Calculated properties

1. BaSr5SSe3Te2 (Cm): DD-RSH-CAM theoretical VBM–CBM gap 3.27 eV
2. chalcopyrite CuGaS2: revPBE0 theoretical VBM–CBM gap 2.89 eV [observed: band gap 2.33 eV]
3. Mg2Sc2Au4B (I4/mmm), on the lattice of Mg2Sc2Ir4B: HSE theoretical VBM–CBM gap 0.00 eV
4. RbKTe (P4/nmm): PBEsol+D3(BJ)+SOC theoretical VBM–CBM gap 1.50 eV
5. SiO2 (P-3m1): r2SCAN+D3(BJ) theoretical VBM–CBM gap 7.30 eV [observed: SiO2 (amorphous, fused silica): band gap 9.0 eV (298 K)]
6. tetragonal copper nitroprusside (FeCuC5N6O), -2.4% biaxial strain in the (001) plane: r2SCAN+rVV10 theoretical VBM–CBM gap 1.90 eV
7. LiCuGa2Se4 (I-42m): sX-LDA theoretical VBM–CBM gap 1.69 eV
8. Pb3SnSe3Te (R3m): mTASK theoretical VBM–CBM gap 1.21 eV